DFT results

Crystal  Symmetry  System  Theory  Remark  Result
Si-I  -  Mg<sub>Si</sub>, charge 0, spin 1, about C3v symmetry, nucleus: Si with 4 Si at 2.34 to 2.36 Å, 3.69 Å from the atom with the most spin, mean of 3 alike  PBEsol on HSE06 geometries  -  site spin magnetisation (Voronoi-cell integration) 0.024 electrons
4H-SiC  #186  nearest-neighbor V<sub>Si</sub>–O<sub>C</sub> pair, 4H polytype, charge 0, spin 1, on the hexagonal site of C and the quasi-cubic site of Si, about Cs symmetry, nucleus: C with 3 Si at 1.82 to 1.84 Å, with the most spin, mean of 2 alike  r2SCAN on HSE06 geometries  -  site spin magnetisation (Voronoi-cell integration) 0.570 electrons
anatase TiO<sub>2</sub>  #141  Cu<sub>Ti</sub>, charge +1, spin 2, about Cs symmetry, nucleus: Cu with 6 O at 1.94 to 2.04 Å, part of the defect and with the most spin  HSE06 hybrid DFT  a lower, rearranged state exists  site spin magnetisation (Voronoi-cell integration) 1.089 electrons; l = 0 projected spin population in the atom's PAW sphere -0.010 electrons; p contribution to the site's PAW-sphere spin magnetisation -0.015 electrons; d contribution to the site's PAW-sphere spin magnetisation 1.117 electrons
monoclinic HfO2  P21/c  Al on Hf's site next to F on O's site, charge +1, spin 1/2, on the O site with 3 Hf at a mean 2.08 Å, about C1 symmetry, nucleus: F with 2 Hf at 2.21 Å and 1 Al at 2.35 Å, part of the defect, 2.63 Å from the atom with the most spin  HSE06 hybrid DFT  a lower, rearranged state exists  site spin magnetisation (Voronoi-cell integration) 0.003 electrons; p contribution to the site's PAW-sphere spin magnetisation 0.003 electrons
beta-Si<sub>3</sub>N<sub>4</sub>  -  nearest-neighbor V<sub>N</sub>–Ti<sub>Si</sub> pair, charge 0, spin 1/2, on the N site with 3 Si at a mean 1.73 Å, about Cs symmetry, nucleus: Si with 3 N at 1.73 to 1.77 Å, 2.66 Å from the atom with the most spin  DD-PBE0 on HSE06 geometries  -  site spin magnetisation (Voronoi-cell integration) 0.090 electrons
zinc-blende SiGe  -  nearest-neighbor V<sub>Si</sub>–P<sub>Ge</sub> pair, an ordered alloy, charge 0, spin 1/2, about Cs symmetry, nucleus: Si with 4 Ge at 2.39 to 2.41 Å, 2.4 Å from the atom with the most spin, mean of 2 alike  r2SCAN on HSE06 geometries  -  site spin magnetisation (Voronoi-cell integration) 0.041 electrons
α-quartz SiO<sub>2</sub>  -  nearest-neighbor O<sub>i</sub>–Hf<sub>Si</sub> pair, charge -1, spin 1/2, about C1 symmetry, nucleus: Hf with 5 O at 1.94 to 2.05 Å, part of the defect, 2.04 Å from the atom with the most spin  DD-PBE0 on HSE06 geometries  -  site spin magnetisation (Voronoi-cell integration) -0.025 electrons
rutile SnO<sub>2</sub>  #136  Fe<sub>Sn</sub>, charge +1, spin 3/2, about D2h symmetry, nucleus: Sn with 6 O at 2.05 to 2.12 Å, 3.69 Å from the atom with the most spin, mean of 4 alike  DD-PBE0 on HSE06 geometries  the ground state is unsure  site spin magnetisation (Voronoi-cell integration) 0.002 electrons